Relaxed structures from a DFT study of a Ga dangling bond (backed by two As and one O) near the interface of Al2O3 on cation-terminated In0.5Ga0.5As(001)

They can include metastable forms and reference structures, such as a clean host or a free molecule. Learned potentials proposed many of the starting structures, and made any amorphous part.

A reaction's end (Al58As48Ga28H4In28O98), relaxed in r2SCAN:
264
Lattice="11.849 0 0 0 11.7451 0 0.4268 0.5867 31.418" pbc="T T T"
In 6.53 5.634 0.025
In 0.462 0.118 0.065
Ga 9.098 3.142 0.106
O 7.886 10.606 0.138
Ga 2.667 3.317 0.245
In 11.441 6.607 0.277
In 6.14 0.069 0.466
Ga 2.909 9.174 0.861
Ga 8.984 9.283 0.853
As 4.393 4.744 1.514
As 7.658 1.818 1.662
As 10.266 4.715 1.663
As 7.544 7.473 1.743
As 1.69 1.669 1.824
As 1.558 7.468 1.832
As 10.559 10.785 1.887
As 4.43 10.63 2.007
In 0.06 3.219 3.121
In 5.934 3.275 3.079
Ga 9.034 0.37 3.226
Ga 3.121 6.084 3.189
Ga 8.894 6.08 3.243
In 6.01 8.963 3.284
In 0.093 9.118 3.317
Ga 3.017 0.35 3.394
As 1.71 4.632 4.625
As 7.652 10.54 4.617
As 4.477 1.798 4.712
As 10.325 1.839 4.714
As 7.536 4.632 4.69
As 4.351 7.589 4.732
As 10.31 7.574 4.67
As 1.7 10.547 4.791
In 6.054 0.243 6.124
In 0.117 6.125 6.1
Ga 8.973 9.076 6.128
In 11.903 0.307 6.166
Ga 3.056 3.214 6.153
Ga 8.938 3.23 6.179
In 5.994 6.134 6.174
Ga 3.041 9.076 6.224
As 7.608 1.725 7.632
As 1.69 1.751 7.622
As 4.401 4.664 7.638
As 10.353 4.685 7.597
As 1.663 7.591 7.635
As 7.604 7.628 7.612
As 10.319 10.542 7.611
As 4.438 10.553 7.622
Ga 3.054 0.266 9.073
Ga 8.973 0.262 9.093
In 6.007 3.194 9.101
In 11.925 3.206 9.092
Ga 3.038 6.126 9.082
Ga 9.003 6.16 9.051
In 6.003 9.077 9.105
In 11.897 9.061 9.088
As 7.654 4.684 10.507
As 4.411 7.564 10.544
As 1.665 10.539 10.516
As 4.411 1.719 10.561
As 10.345 1.723 10.564
As 1.667 4.689 10.557
As 10.336 7.578 10.585
As 7.607 10.542 10.558
Ga 2.994 9.022 11.947
In 11.942 0.242 12.034
In 6.049 0.293 12.04
Ga 3.035 3.208 11.983
Ga 8.998 3.237 12.008
In 6.085 6.145 11.996
Ga 8.944 9.051 12.017
In 11.948 6.125 12.09
As 4.377 10.482 13.339
As 4.498 4.625 13.401
As 1.654 1.789 13.473
As 7.643 1.811 13.486
As 1.663 7.648 13.547
As 7.613 7.6 13.542
As 10.31 10.501 13.456
As 10.337 4.665 13.564
Ga 3.178 6.135 14.802
Ga 3.038 11.952 14.752
In 5.958 9.131 14.899
Ga 8.989 12.02 14.885
In 5.983 3.177 15.018
In 11.721 8.969 15.048
In 11.827 3.109 15.072
Ga 9.03 6.179 15.068
As 2.032 4.424 16.176
As 1.573 10.626 16.207
As 4.577 1.333 16.296
As 7.448 10.756 16.29
As 4.458 7.554 16.403
As 7.677 4.539 16.505
As 10.367 1.499 16.564
As 10.385 7.462 16.708
H 10.816 5.021 17.438
Ga 2.861 9.057 17.519
Ga 8.764 9.115 17.455
Ga 3.179 2.711 17.613
In 6.452 6.448 17.747
H 10.99 4.37 17.762
Ga 8.833 2.771 18.011
In 0.507 0.393 18.076
In 1.635 5.793 18.217
O 1.51 7.85 18.2
In 6.111 12.063 18.295
O 7.376 8.171 18.379
O 1.645 2.125 18.588
O 7.822 1.445 18.945
O 4.341 3.35 18.94
O 2.971 10.034 19.033
H 9.503 3.603 19.129
O 8.739 10.176 19.118
O 3.366 6.018 19.533
O 4.367 0.733 19.613
Al 0.967 8.44 19.738
Al 7.246 9.304 19.744
O 5.79 10.297 19.701
O 0.826 4.664 19.798
Al 4.637 4.832 19.79
O 6.063 5.881 19.774
O 11.309 9.291 19.843
O 11.675 11.734 19.993
Al 1.2 2.956 20.087
Al 10.146 10.689 20.129
Al 4.072 10.8 20.13
Al 4.419 2.256 20.596
O 11.929 7.123 20.677
Al 8.027 1.492 20.757
O 11.504 2.533 20.812
O 6.307 2.247 20.919
O 2.317 8.354 20.91
O 9.601 0.549 21.115
O 2.643 2.937 21.103
Al 3.158 6.862 21.054
O 7.224 8.234 21.2
Al 0.505 5.566 21.268
O 4.777 4.062 21.38
Al 6.249 6.731 21.351
O 8.592 3.124 21.522
Al 10.92 8.451 21.462
O 9.533 9.692 21.52
Al 11.449 0.864 21.633
O 3.24 10.653 21.803
Al 10.326 3.315 21.933
Al 6.778 3.705 21.936
O 7.368 11.947 21.93
O 2.185 5.685 22.001
O 4.613 6.953 21.989
O 4.34 1.236 22.194
O 10.964 4.966 22.19
O 1.275 0.947 22.389
Al 3.11 4.09 22.447
O 6.97 5.463 22.361
Al 2.181 9.302 22.429
O 9.849 7.454 22.501
Al 8.436 8.622 22.549
O 0.353 9.155 22.518
Al 6.017 1.107 22.631
Al 9.006 11.485 22.802
Al 2.906 12.132 22.821
O 10.883 11.498 23.065
O 11.043 2.366 23.249
O 6.55 2.72 23.383
Al 10.284 6.063 23.479
O 1.623 3.777 23.6
O 2.887 8.117 23.6
O 4.186 4.764 23.713
O 8.526 10.006 23.74
Al 1.067 2.085 23.793
Al 3.811 6.571 23.836
O 8.858 1.187 23.943
O 7.586 7.718 23.866
Al 11.853 10.299 23.851
Al 7.284 6.012 24.058
O 1.836 10.371 24.073
O 8.969 5.203 24.24
O 6.191 0.476 24.389
O 2.819 1.321 24.359
O 11.764 6.386 24.419
Al 7.361 1.785 24.617
Al 1.192 5.129 24.729
O 5.29 6.824 24.748
Al 10.335 1.684 24.885
Al 2.422 8.994 25.076
Al 8.173 8.958 25.143
O 12.113 1.453 25.228
O 2.637 5.967 25.249
O 11.039 9.58 25.236
Al 5.069 4.647 25.252
O 6.825 4.801 25.258
O 6.359 9.558 25.425
O 9.484 7.586 25.565
Al 8.562 4.152 25.712
Al 11.415 7.795 25.704
O 10.259 3.368 25.775
Al 3.709 1.471 25.889
Al 5.408 8.168 25.914
Al 6.088 11.241 25.865
O 4.653 3.028 25.974
O 7.85 2.534 26.082
O 1.261 8.329 26.195
O 3.738 8.767 26.205
O 9.763 0.508 26.27
O 1.051 4.316 26.306
O 4.582 11.813 26.549
O 8.604 9.712 26.728
Al 10.296 10.52 26.709
Al 0.754 1.058 26.843
O 4.547 5.363 26.905
Al 2.636 5.115 27.024
O 11.161 6.578 27.045
O 2.408 1.5 27.127
Al 11.433 3.674 27.09
Al 9.395 6.66 27.064
O 6.597 7.473 27.086
O 12.109 11.184 27.065
O 6.957 12.065 27.213
O 8.751 5.045 27.26
Al 8.477 1.28 27.371
Al 2.612 8.11 27.587
Al 4.873 3.667 27.744
O 11.561 2.078 27.867
O 1.933 6.466 27.977
Al 5.619 6.333 28.128
Al 7.644 8.837 28.059
O 3.118 3.819 28.21
O 10.835 9.454 28.215
Al 12.124 6.215 28.448
O 4.183 7.57 28.389
Al 5.427 12.114 28.367
O 4.926 2.099 28.481
O 8.832 2.665 28.545
O 6.29 4.614 28.469
O 8.879 7.464 28.48
O 6.07 9.709 28.456
Al 12.221 10.425 28.624
Al 8.036 4.22 28.725
O 11.765 4.503 28.685
O 1.97 9.532 28.682
Al 3.092 1.96 28.765
O 9.246 12.046 28.817
Al 10.559 1.426 29.227
O 3.722 11.906 29.152
Al 5.197 8.564 29.436
Al 10.008 8.478 29.471
O 8.45 9.501 29.54
O 6.187 7.11 29.748
O 11.447 7.188 29.681
O 11.754 11.783 29.718
Al 3.03 10.476 29.765
Al 8.085 11.162 29.797
O 6.53 12.031 29.838
O 1.726 2.139 29.916
Al 0.645 3.544 30.025
O 8.334 4.751 30.437
O 10.898 2.686 30.571
O 4.176 9.376 30.586
H 4.128 3.258 30.685
O 1.497 4.661 31.068
O 10.475 8.818 31.188
O 2.134 10.778 31.246

A reaction's end (Al58As48Ga28H4In28O98), relaxed in r2SCAN:
264
Lattice="11.849 0 0 0 11.7451 0 0.4268 0.5867 31.418" pbc="T T T"
In 6.538 5.627 0.025
In 0.464 0.113 0.066
Ga 9.102 3.135 0.102
O 7.885 10.598 0.132
Ga 2.667 3.311 0.241
In 11.439 6.606 0.275
In 6.141 0.066 0.456
Ga 2.917 9.175 0.868
Ga 8.984 9.279 0.851
As 4.393 4.742 1.512
As 7.658 1.814 1.658
As 10.267 4.713 1.661
As 7.545 7.471 1.746
As 1.69 1.669 1.826
As 1.558 7.468 1.831
As 10.558 10.781 1.887
As 4.436 10.635 2.009
In 0.062 3.222 3.121
In 5.935 3.274 3.077
Ga 9.033 0.37 3.224
Ga 3.121 6.085 3.187
Ga 8.897 6.079 3.243
In 6.013 8.966 3.284
In 0.094 9.117 3.318
Ga 3.019 0.354 3.395
As 1.708 4.636 4.627
As 7.652 10.543 4.62
As 4.477 1.802 4.715
As 10.324 1.842 4.712
As 7.535 4.634 4.689
As 4.35 7.594 4.729
As 10.31 7.575 4.673
As 1.7 10.551 4.79
In 6.054 0.249 6.127
In 0.115 6.129 6.106
Ga 8.974 9.079 6.129
In 11.904 0.313 6.162
Ga 3.055 3.221 6.154
Ga 8.938 3.233 6.178
In 5.993 6.141 6.169
Ga 3.041 9.083 6.223
As 7.608 1.733 7.634
As 1.688 1.759 7.622
As 4.4 4.675 7.636
As 10.348 4.688 7.603
As 1.663 7.601 7.635
As 7.601 7.634 7.612
As 10.32 10.55 7.609
As 4.436 10.56 7.626
Ga 3.052 0.279 9.075
Ga 8.975 0.269 9.092
In 6.006 3.208 9.098
In 11.924 3.211 9.097
Ga 3.039 6.14 9.082
Ga 8.994 6.165 9.053
In 6.003 9.084 9.109
In 11.899 9.074 9.088
As 7.641 4.699 10.518
As 1.663 10.554 10.521
As 4.407 1.74 10.559
As 10.345 1.726 10.57
As 1.664 4.706 10.554
As 4.41 7.576 10.552
As 10.333 7.589 10.577
As 7.61 10.552 10.559
In 6.049 0.312 12.027
Ga 3.033 3.234 11.981
Ga 8.993 3.245 12.003
In 6.073 6.158 12.021
Ga 2.995 9.041 11.951
Ga 8.946 9.057 12.014
In 11.939 0.249 12.05
In 11.943 6.143 12.083
As 4.385 10.506 13.336
As 4.471 4.65 13.432
As 1.652 1.819 13.467
As 7.636 1.823 13.484
As 7.621 7.615 13.549
As 1.65 7.668 13.546
As 10.315 10.488 13.47
As 10.332 4.679 13.55
Ga 3.056 11.996 14.732
Ga 3.135 6.161 14.828
In 5.975 9.165 14.896
Ga 8.983 12.021 14.866
In 5.99 3.206 15.02
In 11.836 3.149 15.063
Ga 9.033 6.177 15.071
In 11.721 8.957 15.084
As 1.953 4.509 16.245
As 1.569 10.688 16.176
As 4.56 1.387 16.303
As 7.474 10.763 16.311
As 4.448 7.608 16.387
As 10.38 1.501 16.511
As 7.681 4.571 16.503
As 10.402 7.41 16.742
Ga 2.834 9.107 17.467
Ga 8.785 9.102 17.483
Ga 3.145 2.777 17.608
In 6.412 6.484 17.729
Ga 8.918 2.792 17.976
In 0.494 0.432 18.061
O 1.515 7.928 18.166
In 6.104 0.356 18.296
In 1.431 5.888 18.275
O 7.37 8.184 18.368
O 1.636 2.148 18.591
O 7.86 1.497 18.935
O 4.344 3.365 18.929
H 9.708 3.66 18.988
O 2.71 10.02 19.113
O 8.723 10.179 19.137
H 7.041 3.684 19.482
O 4.311 0.717 19.596
H 7.374 4.342 19.573
O 3.249 5.995 19.551
O 5.685 10.253 19.646
Al 1.193 8.722 19.696
Al 7.196 9.315 19.732
O 0.75 4.653 19.81
Al 4.575 4.867 19.78
O 5.907 6.047 19.75
O 11.401 9.339 19.823
O 11.672 11.771 19.974
Al 1.177 2.965 20.094
Al 10.169 10.678 20.123
Al 3.978 10.789 20.12
Al 4.4 2.254 20.584
O 12.047 7.16 20.623
Al 8.047 1.469 20.758
O 11.494 2.525 20.831
O 6.293 2.174 20.919
O 2.4 8.38 20.973
O 9.608 0.524 21.122
O 2.639 2.96 21.092
Al 3.125 6.84 21.078
O 7.211 8.259 21.196
O 4.808 4.055 21.348
Al 0.496 5.597 21.265
Al 6.21 6.768 21.362
Al 11.006 8.433 21.404
O 8.597 3.098 21.517
O 9.593 9.653 21.492
Al 11.448 0.862 21.636
O 3.227 10.671 21.821
Al 10.324 3.318 21.946
Al 6.751 3.69 21.899
O 7.374 11.91 21.918
O 2.166 5.671 22.038
O 4.581 6.93 22.028
O 4.327 1.251 22.189
O 10.97 4.968 22.19
O 6.972 5.46 22.306
O 1.273 0.954 22.392
Al 3.096 4.082 22.464
O 9.903 7.439 22.462
Al 8.486 8.601 22.511
O 0.385 9.156 22.518
Al 2.208 9.303 22.487
Al 6.016 1.092 22.6
Al 9.013 11.473 22.804
Al 2.904 12.151 22.827
O 10.891 11.493 23.071
O 11.036 2.367 23.266
O 6.551 2.709 23.355
Al 10.3 6.065 23.477
O 1.623 3.761 23.615
O 4.192 4.75 23.706
O 2.899 8.119 23.653
O 8.55 9.978 23.714
Al 1.055 2.079 23.803
Al 3.81 6.563 23.84
O 7.61 7.689 23.825
O 8.854 1.168 23.942
Al 11.855 10.285 23.852
Al 7.315 5.98 24.012
O 1.836 10.367 24.107
O 8.985 5.176 24.213
O 6.186 0.465 24.369
O 2.816 1.321 24.366
O 11.776 6.379 24.427
Al 7.352 1.779 24.597
Al 1.195 5.116 24.736
O 5.285 6.808 24.761
Al 10.329 1.67 24.889
Al 8.177 8.934 25.115
Al 2.425 9 25.12
O 12.108 1.438 25.235
O 6.835 4.794 25.229
O 11.044 9.562 25.237
Al 5.074 4.662 25.251
O 2.645 5.943 25.259
O 6.361 9.54 25.403
O 9.487 7.561 25.546
Al 8.563 4.139 25.701
Al 11.424 7.781 25.709
O 10.256 3.354 25.782
Al 6.091 11.227 25.845
Al 3.716 1.472 25.888
Al 5.407 8.156 25.915
O 4.66 3.031 25.971
O 7.846 2.522 26.066
O 1.263 8.316 26.224
O 3.744 8.76 26.242
O 9.762 0.492 26.269
O 1.049 4.304 26.313
O 4.586 11.804 26.535
O 8.604 9.689 26.708
Al 10.295 10.504 26.704
Al 0.759 1.044 26.845
O 4.553 5.358 26.914
Al 2.639 5.101 27.028
O 11.157 6.567 27.047
O 2.412 1.491 27.126
Al 11.432 3.659 27.093
Al 9.392 6.649 27.055
O 6.589 7.467 27.093
O 12.113 11.17 27.068
O 8.743 5.037 27.248
O 6.96 12.047 27.2
Al 8.474 1.27 27.362
Al 2.614 8.092 27.614
Al 4.879 3.658 27.742
O 11.565 2.063 27.871
O 1.933 6.446 27.988
Al 7.639 8.827 28.047
Al 5.617 6.326 28.14
O 3.123 3.805 28.212
O 10.831 9.445 28.213
Al 12.12 6.201 28.449
O 4.179 7.551 28.423
O 6.064 9.704 28.449
Al 5.43 12.095 28.354
O 4.931 2.084 28.471
O 8.826 2.657 28.535
O 6.29 4.606 28.478
O 8.878 7.454 28.471
Al 12.219 10.411 28.627
Al 8.036 4.212 28.72
O 11.757 4.49 28.688
O 1.967 9.518 28.7
Al 3.097 1.948 28.763
O 9.245 12.038 28.814
O 3.724 11.894 29.145
Al 10.562 1.409 29.227
Al 5.203 8.56 29.444
Al 10.002 8.468 29.465
O 8.445 9.491 29.53
O 11.443 7.179 29.68
O 11.753 11.768 29.723
O 6.202 7.111 29.753
Al 3.032 10.47 29.771
Al 8.085 11.152 29.791
O 6.53 12.022 29.83
O 1.73 2.127 29.916
Al 0.645 3.531 30.022
O 8.341 4.745 30.433
O 10.899 2.673 30.57
O 4.186 9.378 30.594
H 4.133 3.25 30.688
O 1.496 4.65 31.064
O 10.469 8.812 31.183
O 2.143 10.78 31.253

A reaction's end (Al58As48Ga28H4In28O98), relaxed in r2SCAN:
264
Lattice="11.849 0 0 0 11.7451 0 0.4268 0.5867 31.418" pbc="T T T"
In 6.547 5.623 0.013
In 0.476 0.108 0.052
Ga 9.112 3.131 0.091
O 7.898 10.594 0.122
Ga 2.679 3.308 0.232
In 11.45 6.598 0.263
In 6.152 0.059 0.448
Ga 8.995 9.272 0.841
Ga 2.927 9.166 0.854
As 4.406 4.736 1.503
As 7.67 1.807 1.649
As 10.278 4.706 1.651
As 7.556 7.463 1.736
As 1.703 1.662 1.814
As 1.569 7.46 1.82
As 10.57 10.774 1.876
As 4.446 10.624 1.998
In 0.073 3.212 3.111
In 5.947 3.265 3.068
Ga 9.045 0.362 3.214
Ga 3.132 6.077 3.178
Ga 8.908 6.071 3.233
In 6.024 8.957 3.275
In 0.105 9.109 3.307
Ga 3.03 0.344 3.385
As 1.72 4.627 4.618
As 7.664 10.534 4.61
As 4.488 1.792 4.705
As 10.336 1.832 4.703
As 7.547 4.624 4.68
As 4.362 7.584 4.722
As 10.322 7.566 4.663
As 1.711 10.54 4.78
In 6.064 0.237 6.117
Ga 3.066 3.209 6.145
In 0.127 6.118 6.096
Ga 8.984 9.069 6.12
In 11.915 0.302 6.154
Ga 8.949 3.223 6.17
In 6.005 6.129 6.162
Ga 3.052 9.073 6.216
As 1.698 1.748 7.614
As 7.618 1.721 7.626
As 4.41 4.662 7.629
As 10.359 4.678 7.594
As 1.673 7.59 7.627
As 7.612 7.622 7.604
As 4.447 10.549 7.618
As 10.331 10.538 7.602
Ga 9.006 6.154 9.045
Ga 3.062 0.266 9.068
Ga 8.983 0.256 9.085
In 6.015 3.193 9.091
In 11.933 3.199 9.089
Ga 3.048 6.127 9.075
In 6.013 9.071 9.1
In 11.908 9.061 9.081
As 1.672 4.693 10.548
As 7.652 4.686 10.507
As 4.42 7.563 10.544
As 1.672 10.54 10.514
As 4.415 1.725 10.555
As 10.353 1.714 10.561
As 10.343 7.577 10.574
As 7.619 10.537 10.552
Ga 3.002 9.025 11.944
In 11.946 0.235 12.04
In 6.056 0.293 12.023
Ga 3.039 3.22 11.976
Ga 9 3.232 11.995
In 6.085 6.144 12.009
Ga 8.953 9.043 12.013
In 11.953 6.129 12.08
As 4.391 10.486 13.332
As 4.483 4.637 13.42
As 1.655 1.804 13.461
As 7.644 1.808 13.475
As 10.338 4.665 13.545
As 7.626 7.597 13.546
As 1.662 7.654 13.543
As 10.321 10.48 13.464
Ga 3.053 11.974 14.723
Ga 3.156 6.15 14.823
In 5.977 9.141 14.897
Ga 8.993 12.014 14.865
In 5.988 3.179 15.008
In 11.834 3.13 15.059
Ga 9.042 6.162 15.071
In 11.723 8.941 15.073
As 1.973 4.482 16.22
As 1.57 10.667 16.172
As 4.562 1.36 16.291
As 7.475 10.751 16.298
As 4.466 7.581 16.403
As 10.372 1.503 16.521
As 7.677 4.536 16.5
As 10.407 7.399 16.735
Ga 2.842 9.092 17.468
Ga 8.784 9.09 17.467
Ga 3.152 2.751 17.597
In 6.445 6.44 17.742
Ga 8.882 2.79 17.979
In 0.495 0.419 18.052
O 1.525 7.903 18.164
In 1.505 5.863 18.254
In 6.107 12.084 18.285
O 7.365 8.171 18.357
O 1.637 2.138 18.577
O 7.851 1.476 18.919
O 4.34 3.341 18.924
H 9.662 3.633 19.015
O 2.728 10.013 19.098
O 8.726 10.165 19.123
O 3.325 6.003 19.526
O 4.33 0.705 19.591
H 9.144 6.403 19.635
O 5.694 10.238 19.64
Al 1.173 8.676 19.698
Al 7.204 9.303 19.72
O 0.783 4.661 19.798
Al 4.609 4.831 19.775
O 6.032 5.888 19.758
O 11.395 9.333 19.808
H 9.074 5.708 19.893
O 11.673 11.767 19.967
Al 1.187 2.963 20.079
Al 10.169 10.68 20.109
Al 3.989 10.777 20.107
Al 4.41 2.247 20.572
O 12.055 7.17 20.624
Al 8.042 1.493 20.735
O 11.5 2.531 20.812
O 6.307 2.23 20.884
O 2.416 8.368 20.956
O 9.606 0.538 21.107
O 2.639 2.941 21.084
Al 3.162 6.837 21.058
O 7.229 8.238 21.177
Al 0.513 5.603 21.254
Al 6.255 6.729 21.339
O 4.783 4.05 21.361
Al 11.006 8.442 21.4
O 8.6 3.129 21.485
O 9.593 9.663 21.483
Al 11.45 0.867 21.622
O 3.237 10.668 21.806
Al 10.332 3.327 21.926
Al 6.765 3.698 21.904
O 7.371 11.934 21.896
O 2.191 5.671 22.01
O 4.622 6.923 21.993
O 4.343 1.247 22.174
O 10.981 4.977 22.176
O 6.982 5.452 22.333
O 1.278 0.951 22.381
Al 3.115 4.079 22.444
O 9.914 7.452 22.463
Al 8.491 8.605 22.503
O 0.398 9.166 22.498
Al 2.222 9.298 22.466
Al 6.022 1.096 22.602
Al 9.017 11.484 22.784
Al 2.912 12.15 22.809
O 10.895 11.497 23.056
O 11.043 2.373 23.245
O 6.559 2.707 23.35
Al 10.306 6.07 23.469
O 1.635 3.767 23.598
O 2.923 8.115 23.629
O 4.202 4.749 23.704
O 8.549 9.993 23.699
Al 1.066 2.084 23.785
Al 3.835 6.559 23.829
O 7.627 7.701 23.823
Al 11.87 10.293 23.835
O 8.862 1.178 23.925
Al 7.304 5.999 24.031
O 1.852 10.362 24.091
O 8.991 5.193 24.218
O 2.829 1.32 24.349
O 6.198 0.466 24.364
O 11.788 6.383 24.413
Al 7.364 1.78 24.594
Al 1.209 5.122 24.721
O 5.319 6.813 24.735
Al 10.34 1.674 24.872
Al 8.194 8.946 25.105
Al 2.441 8.992 25.098
O 12.119 1.442 25.216
Al 5.088 4.633 25.24
O 6.844 4.787 25.232
O 2.659 5.952 25.246
O 11.058 9.569 25.22
O 6.376 9.544 25.396
O 9.504 7.572 25.541
Al 8.577 4.142 25.693
Al 11.436 7.786 25.695
O 10.27 3.356 25.767
Al 6.102 11.228 25.84
Al 3.724 1.462 25.876
Al 5.426 8.157 25.899
O 4.674 3.014 25.963
O 7.861 2.523 26.06
O 1.277 8.318 26.206
O 3.76 8.753 26.221
O 9.773 0.495 26.253
O 1.064 4.306 26.297
O 4.596 11.798 26.529
O 8.618 9.697 26.699
Al 10.31 10.508 26.69
Al 0.768 1.046 26.828
O 4.567 5.35 26.894
Al 2.653 5.102 27.013
Al 9.408 6.65 27.043
O 11.173 6.567 27.033
O 2.422 1.488 27.113
Al 11.446 3.662 27.078
O 6.605 7.464 27.078
O 12.123 11.173 27.053
O 8.759 5.037 27.241
O 6.971 12.051 27.192
Al 8.488 1.27 27.352
Al 2.628 8.091 27.595
Al 4.891 3.654 27.733
O 11.576 2.065 27.855
O 1.947 6.447 27.974
Al 7.655 8.828 28.035
Al 5.631 6.323 28.122
O 3.135 3.804 28.198
O 10.846 9.445 28.199
Al 5.441 12.095 28.348
Al 12.135 6.201 28.436
O 4.194 7.548 28.403
O 6.079 9.7 28.437
O 4.941 2.083 28.467
O 8.841 2.656 28.527
O 6.303 4.603 28.464
O 8.893 7.455 28.458
Al 12.234 10.412 28.611
Al 8.05 4.211 28.709
O 11.773 4.491 28.674
O 1.981 9.518 28.682
Al 3.107 1.946 28.751
O 9.258 12.037 28.801
O 3.735 11.892 29.136
Al 10.574 1.411 29.213
Al 5.216 8.555 29.429
Al 10.018 8.467 29.453
O 8.46 9.491 29.519
O 6.213 7.105 29.739
O 11.459 7.178 29.668
O 11.766 11.769 29.708
Al 3.044 10.466 29.758
Al 8.099 11.151 29.78
O 6.542 12.018 29.822
O 1.741 2.126 29.904
Al 0.657 3.531 30.01
O 8.351 4.742 30.423
O 10.911 2.672 30.558
O 4.197 9.371 30.579
H 4.143 3.249 30.676
O 1.507 4.649 31.055
O 10.48 8.806 31.173
O 2.153 10.773 31.24
